Simulation summary

AM05 gives TiHf3S8 [P-4m2] a hole effective mass (harmonic mean over directions) of 0.277 m_0.
r²SCAN predicts that Zn2MgSe3 [Imm2] (+4.5% [001] uniaxial strain, lateral dimensions fixed) has a hole effective mass (harmonic mean over directions) of 0.366 m_0, an E_strain of 11.55 meV atom⁻¹ and a σ (uniaxial, tension positive) of 3.497 GPa.